Compound, Symmetry, System, Functional, Result
tetragonal InZn2CuSe4(110) slab, I-42m, "top layer Se, then 2 Zn, from the bulk band edges", hybrid DFT (HSE06), conduction band minimum below the vacuum level 4.5 eV
Ga2TeSe4, I4/m, As on Se's site, hybrid DFT (HSE06), (+/0) donor level above the valence band 0.18 eV; (+/0) donor level below the conduction band 2.02 eV; (0/−) acceptor level above the valence band 0.45 eV; (0/−) acceptor level below the conduction band 1.75 eV